Task: estimate the r²SCANh result for AlSiS3 in C2/m.
Answer: calculated band gap 3.48 eV

Q: What does PBE give for LuSF in P6_3mc, no. 186?
A: The calculated band gap is 2.47 eV.

Q: What does r²SCAN give for LuNi2B2 in C2/c, no. 15?
A: The calculated band gap is 0.00 eV.

Task: estimate the r²SCAN result for FeCr3O6 in R3, no. 146.
Answer: calculated band gap 1.05 eV